Computed values

Compound & Symmetry & Case & Method & Surface energy [J m⁻²] \\
\hline
Cu2MgSiSe4 & Pmn21 & (120) surface & DFT (r2SCAN) & 0.3 \\
NaBi3O4Br2 & Amm2 & (113) surface & DFT (r2SCAN) & 0.5 \\
Pd₅CaGe₂(110) & I4/mmm, No. 139 & - & DFT (r2SCAN) & 0.9 \\
BaNi2Al5 & Immm & (103) surface, no spin & DFT (r2SCAN) & 1.2 \\
AlPd₄Sb(001) & Pnma, No. 62 & - & DFT (r2SCAN) & 1.1 \\
LiMo6S8 & R-3 & (11-20) surface & DFT (r2SCAN) & 0.5 \\
Sn7WO16 & Immm & (112) surface & DFT (r2SCAN) & 1.0 \\
Mo₂NbTi₂(112̄3) & R3̄m, No. 166 & - & DFT (r2SCAN) & 2.6 \\